Calculations on Y2Mg4C3Se in P-3m1, No. 164 (at: M) with PET-MAD, harmonic, on a structure that the potential relaxed and DFT didn't yield a MLIP-predicted lowest ω_opt(Γ) (< 0 if imaginary) of 97 cm^-1, a maximum phonon frequency at Γ from a machine-learned interatomic potential (no NAC) of 529 cm^-1, a lowest vibrational wavenumber among modes that double the unit cell (machine-learned force field, negative when imaginary) of 58 cm^-1, a frequency of the most unstable phonon mode with a machine-learned interatomic potential (negative, or 0 if all modes are stable) of 0 cm^-1, a highest phonon frequency from a machine-learned interatomic potential of 564 cm^-1 and a MLIP-predicted mean phonon wavenumber of 298 cm^-1.
Calculations on CsClO4 in F-43m with a learned potential, harmonic, on a structure that the potential relaxed and DFT didn't yield a MLIP-predicted lowest ω_opt(Γ) (< 0 if imaginary) of 64 cm^-1, a maximum phonon frequency at Γ from a machine-learned interatomic potential (no NAC) of 1116 cm^-1, a lowest vibrational wavenumber among modes that double the unit cell (machine-learned force field, negative when imaginary) of 35 cm^-1, a frequency of the most unstable phonon mode with a machine-learned interatomic potential (negative, or 0 if all modes are stable) of 0 cm^-1, a highest phonon frequency from a machine-learned interatomic potential of 1169 cm^-1 and a MLIP-predicted mean phonon wavenumber of 436 cm^-1.
With PET-OMat, harmonic, on a structure that the potential relaxed and DFT didn't, we obtain for Ti4CoIr in F-43m, No. 216 a MLIP-predicted lowest ω_opt(Γ) (< 0 if imaginary) of 82 cm^-1, a maximum phonon frequency at Γ from a machine-learned interatomic potential (no NAC) of 281 cm^-1, a lowest vibrational wavenumber among modes that double the unit cell (machine-learned force field, negative when imaginary) of 54 cm^-1, a frequency of the most unstable phonon mode with a machine-learned interatomic potential (negative, or 0 if all modes are stable) of 0 cm^-1, a highest phonon frequency from a machine-learned interatomic potential of 291 cm^-1 and a MLIP-predicted mean phonon wavenumber of 177 cm^-1.
Calculations on Ti6CuGa in P4/mmm with a learned potential, harmonic, on a structure that the potential relaxed and DFT didn't yield a MLIP-predicted lowest ω_opt(Γ) (< 0 if imaginary) of 85 cm^-1, a maximum phonon frequency at Γ from a machine-learned interatomic potential (no NAC) of 292 cm^-1, a lowest vibrational wavenumber among modes that double the unit cell (machine-learned force field, negative when imaginary) of 43 cm^-1, a frequency of the most unstable phonon mode with a machine-learned interatomic potential (negative, or 0 if all modes are stable) of 0 cm^-1, a highest phonon frequency from a machine-learned interatomic potential of 292 cm^-1 and a MLIP-predicted mean phonon wavenumber of 188 cm^-1.
With PET-MAD, harmonic, on a structure that the potential relaxed and DFT didn't, we obtain for LaSi3As5 in Cmcm, No. 63 a MLIP-predicted lowest ω_opt(Γ) (< 0 if imaginary) of 49 cm^-1, a maximum phonon frequency at Γ from a machine-learned interatomic potential (no NAC) of 444 cm^-1, a lowest vibrational wavenumber among modes that double the unit cell (machine-learned force field, negative when imaginary) of 26 cm^-1, a frequency of the most unstable phonon mode with a machine-learned interatomic potential (negative, or 0 if all modes are stable) of 0 cm^-1, a highest phonon frequency from a machine-learned interatomic potential of 453 cm^-1 and a MLIP-predicted mean phonon wavenumber of 207 cm^-1.
Calculations on Cu3Si in I4/mmm, No. 139 with PET-MAD, harmonic, on a structure that the potential relaxed and DFT didn't yield a MLIP-predicted lowest ω_opt(Γ) (< 0 if imaginary) of 148 cm^-1, a maximum phonon frequency at Γ from a machine-learned interatomic potential (no NAC) of 276 cm^-1, a lowest vibrational wavenumber among modes that double the unit cell (machine-learned force field, negative when imaginary) of 100 cm^-1, a frequency of the most unstable phonon mode with a machine-learned interatomic potential (negative, or 0 if all modes are stable) of 0 cm^-1, a highest phonon frequency from a machine-learned interatomic potential of 303 cm^-1 and a MLIP-predicted mean phonon wavenumber of 192 cm^-1.
Calculations on GaNbWO6 in P-1, No. 2 with PET-MAD, harmonic, on a structure that the potential relaxed and DFT didn't yield a MLIP-predicted lowest ω_opt(Γ) (< 0 if imaginary) of 58 cm^-1, a maximum phonon frequency at Γ from a machine-learned interatomic potential (no NAC) of 846 cm^-1, a lowest vibrational wavenumber among modes that double the unit cell (machine-learned force field, negative when imaginary) of 43 cm^-1, a frequency of the most unstable phonon mode with a machine-learned interatomic potential (negative, or 0 if all modes are stable) of 0 cm^-1, a highest phonon frequency from a machine-learned interatomic potential of 847 cm^-1 and a MLIP-predicted mean phonon wavenumber of 377 cm^-1.
Calculations on BiAuSc2O6 in Cm, No. 8 with PET-MAD, harmonic, on a structure that the potential relaxed and DFT didn't yield a MLIP-predicted lowest ω_opt(Γ) (< 0 if imaginary) of 29 cm^-1, a maximum phonon frequency at Γ from a machine-learned interatomic potential (no NAC) of 674 cm^-1, a lowest vibrational wavenumber among modes that double the unit cell (machine-learned force field, negative when imaginary) of 29 cm^-1, a frequency of the most unstable phonon mode with a machine-learned interatomic potential (negative, or 0 if all modes are stable) of 0 cm^-1, a highest phonon frequency from a machine-learned interatomic potential of 707 cm^-1 and a MLIP-predicted mean phonon wavenumber of 322 cm^-1.
Calculations on LaGaO2 in P2_1, No. 4 with PET-MAD, harmonic, on a structure that the potential relaxed and DFT didn't yield a MLIP-predicted lowest ω_opt(Γ) (< 0 if imaginary) of 21 cm^-1, a maximum phonon frequency at Γ from a machine-learned interatomic potential (no NAC) of 624 cm^-1, a lowest vibrational wavenumber among modes that double the unit cell (machine-learned force field, negative when imaginary) of -25 cm^-1, a frequency of the most unstable phonon mode with a machine-learned interatomic potential (negative, or 0 if all modes are stable) of -25 cm^-1 and a highest phonon frequency from a machine-learned interatomic potential of 633 cm^-1.
Calculations on Y2Ge3N4 in Pma2, No. 28 with PET-MAD, harmonic, on a structure that the potential relaxed and DFT didn't yield a MLIP-predicted lowest ω_opt(Γ) (< 0 if imaginary) of 42 cm^-1, a maximum phonon frequency at Γ from a machine-learned interatomic potential (no NAC) of 739 cm^-1, a lowest vibrational wavenumber among modes that double the unit cell (machine-learned force field, negative when imaginary) of 21 cm^-1, a frequency of the most unstable phonon mode with a machine-learned interatomic potential (negative, or 0 if all modes are stable) of 0 cm^-1, a highest phonon frequency from a machine-learned interatomic potential of 739 cm^-1 and a MLIP-predicted mean phonon wavenumber of 337 cm^-1.
Calculations on Fe3SnSi in Pmm2, No. 25 with PET-OMat, harmonic, on a structure that the potential relaxed and DFT didn't yield a MLIP-predicted lowest ω_opt(Γ) (< 0 if imaginary) of -13 cm^-1, a maximum phonon frequency at Γ from a machine-learned interatomic potential (no NAC) of 400 cm^-1, a lowest vibrational wavenumber among modes that double the unit cell (machine-learned force field, negative when imaginary) of -16 cm^-1, a frequency of the most unstable phonon mode with a machine-learned interatomic potential (negative, or 0 if all modes are stable) of -16 cm^-1 and a highest phonon frequency from a machine-learned interatomic potential of 406 cm^-1.
With PET-OMat, harmonic, on a structure that the potential relaxed and DFT didn't, we obtain for ZrVGe2 in P4/nmm a MLIP-predicted lowest ω_opt(Γ) (< 0 if imaginary) of 99 cm^-1, a maximum phonon frequency at Γ from a machine-learned interatomic potential (no NAC) of 295 cm^-1, a lowest vibrational wavenumber among modes that double the unit cell (machine-learned force field, negative when imaginary) of 61 cm^-1, a frequency of the most unstable phonon mode with a machine-learned interatomic potential (negative, or 0 if all modes are stable) of 0 cm^-1, a highest phonon frequency from a machine-learned interatomic potential of 296 cm^-1 and a MLIP-predicted mean phonon wavenumber of 184 cm^-1.
With PET-MAD, harmonic, on a structure that the potential relaxed and DFT didn't, we obtain for InC in Pma2, No. 28 a MLIP-predicted lowest ω_opt(Γ) (< 0 if imaginary) of -12 cm^-1, a maximum phonon frequency at Γ from a machine-learned interatomic potential (no NAC) of 1556 cm^-1, a lowest vibrational wavenumber among modes that double the unit cell (machine-learned force field, negative when imaginary) of -12 cm^-1 and a highest phonon frequency from a machine-learned interatomic potential of 1615 cm^-1.
With PET-MAD, harmonic, on a structure that the potential relaxed and DFT didn't, we obtain for NiAl3SiN5 in P-42m, No. 111 a MLIP-predicted lowest ω_opt(Γ) (< 0 if imaginary) of 38 cm^-1, a maximum phonon frequency at Γ from a machine-learned interatomic potential (no NAC) of 912 cm^-1, a lowest vibrational wavenumber among modes that double the unit cell (machine-learned force field, negative when imaginary) of 18 cm^-1, a frequency of the most unstable phonon mode with a machine-learned interatomic potential (negative, or 0 if all modes are stable) of 0 cm^-1, a highest phonon frequency from a machine-learned interatomic potential of 912 cm^-1 and a MLIP-predicted mean phonon wavenumber of 527 cm^-1.
With PET-MAD, harmonic, on a structure that the potential relaxed and DFT didn't, we obtain for Nb2PdSn2 in Pbcm a MLIP-predicted lowest ω_opt(Γ) (< 0 if imaginary) of 19 cm^-1, a maximum phonon frequency at Γ from a machine-learned interatomic potential (no NAC) of 262 cm^-1, a lowest vibrational wavenumber among modes that double the unit cell (machine-learned force field, negative when imaginary) of 8 cm^-1, a frequency of the most unstable phonon mode with a machine-learned interatomic potential (negative, or 0 if all modes are stable) of 0 cm^-1, a highest phonon frequency from a machine-learned interatomic potential of 262 cm^-1 and a MLIP-predicted mean phonon wavenumber of 140 cm^-1.
With PET-MAD, harmonic, on a structure that the potential relaxed and DFT didn't, we obtain for MgPdBi2 in P-3m1, No. 164 a MLIP-predicted lowest ω_opt(Γ) (< 0 if imaginary) of 69 cm^-1, a maximum phonon frequency at Γ from a machine-learned interatomic potential (no NAC) of 237 cm^-1, a lowest vibrational wavenumber among modes that double the unit cell (machine-learned force field, negative when imaginary) of 41 cm^-1, a frequency of the most unstable phonon mode with a machine-learned interatomic potential (negative, or 0 if all modes are stable) of 0 cm^-1, a highest phonon frequency from a machine-learned interatomic potential of 241 cm^-1 and a MLIP-predicted mean phonon wavenumber of 108 cm^-1.
With PET-OMat, harmonic, on a structure that the potential relaxed and DFT didn't, we obtain for Ir2SiO6 in P-421m a MLIP-predicted lowest ω_opt(Γ) (< 0 if imaginary) of -128 cm^-1, a maximum phonon frequency at Γ from a machine-learned interatomic potential (no NAC) of 928 cm^-1, a lowest vibrational wavenumber among modes that double the unit cell (machine-learned force field, negative when imaginary) of -128 cm^-1, a frequency of the most unstable phonon mode with a machine-learned interatomic potential (negative, or 0 if all modes are stable) of -128 cm^-1 and a highest phonon frequency from a machine-learned interatomic potential of 928 cm^-1.
With a learned potential, harmonic, on a structure that the potential relaxed and DFT didn't, we obtain for YNiTiS5 in P3, No. 143 a MLIP-predicted lowest ω_opt(Γ) (< 0 if imaginary) of 22 cm^-1, a maximum phonon frequency at Γ from a machine-learned interatomic potential (no NAC) of 520 cm^-1, a lowest vibrational wavenumber among modes that double the unit cell (machine-learned force field, negative when imaginary) of 11 cm^-1, a frequency of the most unstable phonon mode with a machine-learned interatomic potential (negative, or 0 if all modes are stable) of 0 cm^-1, a highest phonon frequency from a machine-learned interatomic potential of 520 cm^-1 and a MLIP-predicted mean phonon wavenumber of 231 cm^-1.
With PET-MAD, harmonic, on a structure that the potential relaxed and DFT didn't, we obtain for AgAlTi2O6 in C2/m a MLIP-predicted lowest ω_opt(Γ) (< 0 if imaginary) of 51 cm^-1, a maximum phonon frequency at Γ from a machine-learned interatomic potential (no NAC) of 822 cm^-1, a lowest vibrational wavenumber among modes that double the unit cell (machine-learned force field, negative when imaginary) of 41 cm^-1, a frequency of the most unstable phonon mode with a machine-learned interatomic potential (negative, or 0 if all modes are stable) of 0 cm^-1, a highest phonon frequency from a machine-learned interatomic potential of 873 cm^-1 and a MLIP-predicted mean phonon wavenumber of 374 cm^-1.
Calculations on ZrTa2Ge3 in P2_1/c, No. 14 with PET-MAD, harmonic, on a structure that the potential relaxed and DFT didn't yield a MLIP-predicted lowest ω_opt(Γ) (< 0 if imaginary) of 30 cm^-1, a maximum phonon frequency at Γ from a machine-learned interatomic potential (no NAC) of 285 cm^-1, a lowest vibrational wavenumber among modes that double the unit cell (machine-learned force field, negative when imaginary) of 15 cm^-1, a frequency of the most unstable phonon mode with a machine-learned interatomic potential (negative, or 0 if all modes are stable) of 0 cm^-1, a highest phonon frequency from a machine-learned interatomic potential of 285 cm^-1 and a MLIP-predicted mean phonon wavenumber of 161 cm^-1.
Calculations on Nb2V5Cu3 in Pmma with PET-OMat, harmonic, on a structure that the potential relaxed and DFT didn't yield a MLIP-predicted lowest ω_opt(Γ) (< 0 if imaginary) of 17 cm^-1, a maximum phonon frequency at Γ from a machine-learned interatomic potential (no NAC) of 344 cm^-1, a lowest vibrational wavenumber among modes that double the unit cell (machine-learned force field, negative when imaginary) of 8 cm^-1, a frequency of the most unstable phonon mode with a machine-learned interatomic potential (negative, or 0 if all modes are stable) of 0 cm^-1, a highest phonon frequency from a machine-learned interatomic potential of 344 cm^-1 and a MLIP-predicted mean phonon wavenumber of 185 cm^-1.
With PET-MAD, harmonic, on a structure that the potential relaxed and DFT didn't, we obtain for NbPt3Si in P4/nmm, No. 129 a MLIP-predicted lowest ω_opt(Γ) (< 0 if imaginary) of 66 cm^-1, a maximum phonon frequency at Γ from a machine-learned interatomic potential (no NAC) of 388 cm^-1, a lowest vibrational wavenumber among modes that double the unit cell (machine-learned force field, negative when imaginary) of 35 cm^-1, a frequency of the most unstable phonon mode with a machine-learned interatomic potential (negative, or 0 if all modes are stable) of 0 cm^-1, a highest phonon frequency from a machine-learned interatomic potential of 390 cm^-1 and a MLIP-predicted mean phonon wavenumber of 170 cm^-1.
Calculations on BiGa3O6 in Cmc21 with PET-MAD, harmonic, on a structure that the potential relaxed and DFT didn't yield a MLIP-predicted lowest ω_opt(Γ) (< 0 if imaginary) of 49 cm^-1, a maximum phonon frequency at Γ from a machine-learned interatomic potential (no NAC) of 871 cm^-1, a lowest vibrational wavenumber among modes that double the unit cell (machine-learned force field, negative when imaginary) of 26 cm^-1, a frequency of the most unstable phonon mode with a machine-learned interatomic potential (negative, or 0 if all modes are stable) of 0 cm^-1, a highest phonon frequency from a machine-learned interatomic potential of 877 cm^-1 and a MLIP-predicted mean phonon wavenumber of 355 cm^-1.
Calculations on Cu4WO5 in Cm, No. 8 with PET-MAD, harmonic, on a structure that the potential relaxed and DFT didn't yield a MLIP-predicted lowest ω_opt(Γ) (< 0 if imaginary) of 13 cm^-1, a maximum phonon frequency at Γ from a machine-learned interatomic potential (no NAC) of 959 cm^-1, a lowest vibrational wavenumber among modes that double the unit cell (machine-learned force field, negative when imaginary) of 6 cm^-1, a frequency of the most unstable phonon mode with a machine-learned interatomic potential (negative, or 0 if all modes are stable) of 0 cm^-1, a highest phonon frequency from a machine-learned interatomic potential of 1037 cm^-1 and a MLIP-predicted mean phonon wavenumber of 322 cm^-1.
Calculations on Sn2OS3 in P-3m1 with PET-MAD, harmonic, on a structure that the potential relaxed and DFT didn't yield a MLIP-predicted lowest ω_opt(Γ) (< 0 if imaginary) of 5 cm^-1, a maximum phonon frequency at Γ from a machine-learned interatomic potential (no NAC) of 574 cm^-1, a lowest vibrational wavenumber among modes that double the unit cell (machine-learned force field, negative when imaginary) of -7 cm^-1 and a highest phonon frequency from a machine-learned interatomic potential of 574 cm^-1.
Calculations on CuCo2Se3 in C2/m, No. 12 with PET-OMat, harmonic, on a structure that the potential relaxed and DFT didn't yield a MLIP-predicted lowest ω_opt(Γ) (< 0 if imaginary) of 11 cm^-1, a maximum phonon frequency at Γ from a machine-learned interatomic potential (no NAC) of 261 cm^-1, a lowest vibrational wavenumber among modes that double the unit cell (machine-learned force field, negative when imaginary) of 5 cm^-1, a frequency of the most unstable phonon mode with a machine-learned interatomic potential (negative, or 0 if all modes are stable) of 0 cm^-1, a highest phonon frequency from a machine-learned interatomic potential of 261 cm^-1 and a MLIP-predicted mean phonon wavenumber of 155 cm^-1.
Calculations on PdC in P-3, No. 147 with PET-MAD, harmonic, on a structure that the potential relaxed and DFT didn't yield a MLIP-predicted lowest ω_opt(Γ) (< 0 if imaginary) of 4 cm^-1, a maximum phonon frequency at Γ from a machine-learned interatomic potential (no NAC) of 1498 cm^-1, a lowest vibrational wavenumber among modes that double the unit cell (machine-learned force field, negative when imaginary) of -27 cm^-1, a frequency of the most unstable phonon mode with a machine-learned interatomic potential (negative, or 0 if all modes are stable) of -27 cm^-1 and a highest phonon frequency from a machine-learned interatomic potential of 1522 cm^-1.
Calculations on Ba2Mg3O5 in Pmmn, No. 59 with PET-MAD, harmonic, on a structure that the potential relaxed and DFT didn't yield a MLIP-predicted lowest ω_opt(Γ) (< 0 if imaginary) of 47 cm^-1, a maximum phonon frequency at Γ from a machine-learned interatomic potential (no NAC) of 623 cm^-1, a lowest vibrational wavenumber among modes that double the unit cell (machine-learned force field, negative when imaginary) of 25 cm^-1, a frequency of the most unstable phonon mode with a machine-learned interatomic potential (negative, or 0 if all modes are stable) of 0 cm^-1, a highest phonon frequency from a machine-learned interatomic potential of 623 cm^-1 and a MLIP-predicted mean phonon wavenumber of 311 cm^-1.
Calculations on V3PdSb3 in P3_112, No. 151 with PET-OMat, harmonic, on a structure that the potential relaxed and DFT didn't yield a MLIP-predicted lowest ω_opt(Γ) (< 0 if imaginary) of 41 cm^-1, a maximum phonon frequency at Γ from a machine-learned interatomic potential (no NAC) of 287 cm^-1, a lowest vibrational wavenumber among modes that double the unit cell (machine-learned force field, negative when imaginary) of 24 cm^-1, a frequency of the most unstable phonon mode with a machine-learned interatomic potential (negative, or 0 if all modes are stable) of 0 cm^-1, a highest phonon frequency from a machine-learned interatomic potential of 289 cm^-1 and a MLIP-predicted mean phonon wavenumber of 149 cm^-1.
With PET-OMat, harmonic, on a structure that the potential relaxed and DFT didn't, we obtain for NiInO3 in P2_1/c, No. 14 a MLIP-predicted lowest ω_opt(Γ) (< 0 if imaginary) of 75 cm^-1, a maximum phonon frequency at Γ from a machine-learned interatomic potential (no NAC) of 580 cm^-1, a lowest vibrational wavenumber among modes that double the unit cell (machine-learned force field, negative when imaginary) of 42 cm^-1, a frequency of the most unstable phonon mode with a machine-learned interatomic potential (negative, or 0 if all modes are stable) of 0 cm^-1, a highest phonon frequency from a machine-learned interatomic potential of 580 cm^-1 and a MLIP-predicted mean phonon wavenumber of 306 cm^-1.
Calculations on K4Ag6BaF24 in I4, No. 79 with a learned potential, harmonic, on a structure that the potential relaxed and DFT didn't yield a MLIP-predicted lowest ω_opt(Γ) (< 0 if imaginary) of -33 cm^-1, a maximum phonon frequency at Γ from a machine-learned interatomic potential (no NAC) of 663 cm^-1, a lowest vibrational wavenumber among modes that double the unit cell (machine-learned force field, negative when imaginary) of -33 cm^-1, a frequency of the most unstable phonon mode with a machine-learned interatomic potential (negative, or 0 if all modes are stable) of -33 cm^-1 and a highest phonon frequency from a machine-learned interatomic potential of 663 cm^-1.
Calculations on LaHfO in Pmma, No. 51 with PET-MAD, harmonic, on a structure that the potential relaxed and DFT didn't yield a MLIP-predicted lowest ω_opt(Γ) (< 0 if imaginary) of 13 cm^-1, a maximum phonon frequency at Γ from a machine-learned interatomic potential (no NAC) of 355 cm^-1, a lowest vibrational wavenumber among modes that double the unit cell (machine-learned force field, negative when imaginary) of 6 cm^-1, a frequency of the most unstable phonon mode with a machine-learned interatomic potential (negative, or 0 if all modes are stable) of 0 cm^-1, a highest phonon frequency from a machine-learned interatomic potential of 355 cm^-1 and a MLIP-predicted mean phonon wavenumber of 168 cm^-1.